Calculated properties

crystal, symmetry, case, method, result
MoCr7, I4/mmm, at 6 GPa, MACE-MPA-0 (machine-learned potential), elastic constant C44 86.90 GPa; Poisson's ratio (Hill average) 0.303; longitudinal speed of sound in a polycrystal 7.219 km/s; transverse speed of sound in a polycrystal 3.840 km/s; elastic Debye temperature 556.0 K
SnZnN2, "R3m, no. 160", -, DFT-PBEsol, lowest optical phonon at the zone centre (negative if imaginary) 91.32 cm⁻¹
Mo2CsScO8, "P-3m1, no. 164", -, hybrid DFT (HSE06), volume 20.4 Å³/atom
Co2Ni2AgAl5, P2/m, -, SevenNet-l3i5 (machine-learned potential), formation energy -0.54 eV/atom
SnInTa4C2, "P-6m2, no. 187", -, DFT (LDA), density of states within about 0.2 eV of the Fermi level 0.433 states/eV per atom
Ni3Pd3Co4, "P3m1, no. 156", uniaxially strained by -2% along [11-20], DFT (r2SCAN), density of states within about 0.2 eV of the Fermi level 0.991 states/eV per atom; spin polarisation near the Fermi level -70.37 %; largest spin moment on one atom 2.049 μB
UIr2, Fd-3m, -, DFT (LDA), net magnetic moment 0.26 μB/atom
NS2, P-1, at 4.5 GPa, DD-r²SCANH, calculated band gap 2.16 eV